Computed values

A C atom (in C4H13HfN2; bonded to 3 H and N; one of 4 alike) of the adsorbed product of the step O-Hf(NMe2)3* → O-HfH(NMe2)2* + MeN=CH2 (earlier: Hf(NMe2)4 binds at O-H and loses NMe2 as HNMe2) on hydroxylated m-HfO₂(1̄11) slab with 2.3 singly coordinated and 2.3 bridge-bonded OH groups per nm² of surface (coverage 0.76 per nm²) was studied in r2SCAN ΔSCF on r2SCAN+rVV10 geometries (remark: not checked against measurements; the product may have lower forms), where its carbon 1s core-electron binding-energy shift relative to C bonded to 3 H and N in gaseous Hf(NMe2)4, averaged over 8 such atoms equals -0.27 eV, its initial-state component of the C 1s core-level shift (CLS) with respect to C bonded to 3 H and N in the free Hf(NMe2)4 molecule, averaged over the 8 such atoms equals 0.45 eV and its ΔBE_final(C 1s) vs. gas-phase TDMAHf, C with 3 H and N neighbours, mean over 8 such atoms equals -0.72 eV.

Within PBEsol ΔSCF on r2SCAN+rVV10 geometries, a C atom (in a molecule with no bond to the surface; bonded to H, 2 C and Hf; one of 8 alike) of intact adsorbed Hf(MeCp)2Me(OMe) on low-cristobalite SiO₂ (101) facet carrying trimethylsilyloxy groups at 2.4/nm² and OH at 2.4/nm² (coverage 0.61 per nm²) (remark: not checked against measurements; one of several forms of this termination) is found to have a core-level C 1s binding-energy shift (relative to C bonded to H, 2 C and Hf in gaseous Hf(MeCp)2Me(OMe), a mean over 8 such atoms) of -0.85 eV.

A C atom (bonded to 3 H and C) of intact adsorbed EtSH on bare (010) β-Ga₂O₃ (coverage 0.73 per nm²) was studied in r2SCAN ΔSCF on r2SCAN+rVV10 geometries (remark: not checked against measurements; the surface is metastable, as it has a lower form; at best metastable, as a reacted form is lower), where its C 1s core-electron binding energy shift (ΔCEBE) from C bonded to 3 H and C in an isolated EtSH molecule equals 0.04 eV, its initial-state part of the C 1s shift (relative to C bonded to 3 H and C in gaseous EtSH) equals 1.38 eV and its final-state (screening) part of the C 1s shift (relative to C bonded to 3 H and C in gaseous EtSH) equals -1.34 eV.

A C atom (in a molecule with no bond to the surface; bonded to H, 2 C and Hf; one of 5 alike) of intact adsorbed HfCp(NMe2)3 on Si(100)-(2×1):H,OH with one of each on every dimer and all OH along the same edge of the row (coverage 0.85 per nm²) was studied in r2SCAN ΔSCF on r2SCAN+rVV10 geometries (remark: not checked against measurements; the surface is metastable, as it has a lower form), where its C 1s core-level shift with respect to C bound to H, 2 C and Hf in gas-phase CpHf(NMe2)3 equals -0.23 eV, its initial-state part of the C 1s shift (relative to C bonded to H, 2 C and Hf in gaseous HfCp(NMe2)3) equals 0.69 eV and its final-state (screening) contribution to the C 1s core-level binding-energy shift relative to C bonded to H, 2 C and Hf in gaseous HfCp(NMe2)3 equals -0.92 eV.

Within PBEsol ΔSCF on r2SCAN+rVV10 geometries, a C atom (in C2H6N; bonded to 3 H and N; one of 2 alike) of the adsorbed product of the step Hf(NMe2)4 → Hf(NMe2)3* + NMe2* on clean GaAs(110) slab (coverage 0.74 per nm²) (remark: not checked against measurements; the product may have lower forms) is found to have a carbon 1s core-electron binding-energy shift relative to C bonded to 3 H and N in gaseous Hf(NMe2)4, averaged over 8 such atoms of -0.88 eV.

Within RPBE ΔSCF on r2SCAN+rVV10 geometries, a C atom (bonded to 3 H and C) of intact adsorbed Pt(MeCp)Me3 on Ru(0001), with a quarter layer of O in hcp hollows (2×2) (coverage 0.99 per nm²) (remark: not checked against measurements; partly dissociated, with a bond stretched by over 18%) is found to have a core-level C 1s binding-energy shift (relative to C bonded to 3 H and C in gaseous Pt(MeCp)Me3, after adding the adsorbate-free surface's work function) of -1.27 eV.

A C atom (in C9H17N2Zr; bonded to H, 2 C and Zr; one of 5 alike) of the adsorbed product of the step Si-H* + ZrCp(NMe2)3 → Si-Zr(C5H5)(NMe2)2* + HNMe2 on H/Si₀.₅Ge₀.₅(100)-(2×1) with two H per dimer, one on each atom (coverage 0.82 per nm²) was studied in HSE06 ΔSCF on r2SCAN+rVV10 geometries (remark: not checked against measurements; one random arrangement of the alloy; the product may have lower forms), where its C 1s core-level shift (CLS) vs. C bonded to H, 2 C and Zr in gas-phase ZrCp(NMe2)3 equals -0.21 eV.

Within HSE06 ΔSCF on r2SCAN+rVV10 geometries, a C atom (in C4H10O2Sb; bonded to 3 H and C; one of 2 alike) of the adsorbed product of the step N-H* + Sb(OEt)3 → N-Sb(OEt)2* + EtOH on NH₂/NH-terminated β-Si₃N₄(0001) with 6.0 NH₂ nm⁻² and 6.0 NH nm⁻² (coverage 0.67 per nm²) (remark: not checked against measurements; the product may have lower forms; less sure, as electrons probably drifted into a level that the hole pulls down) is found to have a core-level C 1s binding-energy shift (relative to C bonded to 3 H and C in gaseous Sb(OEt)3) of -1.30 eV.

A C atom (bonded to 2 H and 2 C; one of 2 alike) of intact adsorbed BuSH on pristine Cu(111) (coverage 1.14 per nm²) was studied in PBEsol ΔSCF on r2SCAN+rVV10 geometries (remark: not checked against measurements; the hole is probably overscreened in this small cell), where its core-level C 1s binding-energy shift (relative to C bonded to 2 H and 2 C in gaseous BuSH, the lower in binding energy of 2 such, after adding the adsorbate-free surface's work function) equals -0.90 eV.

Within PBEsol ΔSCF on r2SCAN+rVV10 geometries, a C atom (in C5H4N; bonded to H, N and C) of reacted pyridine (split into C5H4N (on O and Pt) and H (on Pt)) on Pt(111), with a quarter layer of O in fcc hollows (2×2) (coverage 0.94 per nm²) (remark: not checked against measurements; other products may be lower) is found to have a core-level C 1s binding-energy shift (relative to C bonded to H, N and C in gaseous pyridine, after adding the adsorbate-free surface's work function) of -0.89 eV.

A C atom (in C2H5Ga; bonded to 2 H, C and Ga) of reacted GaEt3 (split into C2H5Ga (on Ir) and 2 × C2H5 (on Ir)) on pristine Ir(111) (coverage 0.98 per nm²) was studied in PBEsol ΔSCF on r2SCAN+rVV10 geometries (remark: not checked against measurements; other products may be lower), where its core-level C 1s binding-energy shift (relative to C bonded to 2 H, C and Ga in gaseous GaEt3, after adding the adsorbate-free surface's work function) equals -0.18 eV.

A C atom (in CH3Zn; bonded to 3 H and Zn) of reacted ZnMe2 (split into CH3Zn (on Co) and CH3 (on Co)) on pristine Co(0001) (coverage 1.19 per nm²) was studied in r2SCAN ΔSCF on r2SCAN+rVV10 geometries (remark: not checked against measurements; other products may be lower; the hole is probably overscreened in this small cell; a charge-transfer final state, so the main line may lie higher), where its ΔBE(C 1s) + Φ(adsorbate-free surface), relative to C coordinated to 3 H and one Zn in gaseous ZnMe2 equals -1.47 eV and its final-state (screening) part of the C 1s shift (relative to C bonded to 3 H and Zn in gaseous ZnMe2, after adding the adsorbate-free surface's work function) equals -2.11 eV.

Within RPBE ΔSCF on r2SCAN+rVV10 geometries, a C atom (in C5H5Co; bonded to H, 2 C and Co; one of 5 alike) of the adsorbed product of the step Co(C5H5)(CO)* → Co(C5H5)* + CO* (earlier: CoCp(CO)2 dissociates at its bond to CO) on pristine Rh(111) (coverage 1.01 per nm²) (remark: not checked against measurements; may be in another magnetic state; the product may have lower forms) is found to have a core-level C 1s binding-energy shift (relative to C bonded to H, 2 C and Co in gaseous CoCp(CO)2, after adding the adsorbate-free surface's work function) of -1.88 eV.

Within PBEsol ΔSCF on r2SCAN+rVV10 geometries, a C atom (bonded to 2 F and C, and to N of the surface) of intact adsorbed hexafluorobutadiene on clean AlN(101̄0) slab (coverage 1.08 per nm²) (remark: not checked against measurements; at best metastable, as a reacted form is lower) is found to have a C 1s XPS chemical shift referenced to the C atom bonded to C and 2 F in the free C₄F₆ molecule of -1.17 eV.

Within PBEsol ΔSCF on r2SCAN+rVV10 geometries, a C atom (in C9H17N2Zr; bonded to 3 H and N; one of 4 alike) of the adsorbed product of the step ZrCp(NMe2)3 → Zr(C5H5)(NMe2)2* + NMe2* on bare w-ZnO(101̄0) (coverage 0.75 per nm²) (remark: not checked against measurements; the product may have lower forms) is found to have a C 1s core-level shift relative to C bonded to 3 H and N in gas-phase ZrCp(NMe2)3 of -0.15 eV.